Calculated properties

- dissociation step *RhCl(CO) → *RhCl + *CO on the (211) facet of Rh: rev-vdW-DF2 (remark: this method puts whole depositions too far uphill) reaction energy (each species adsorbed separately) -0.15 eV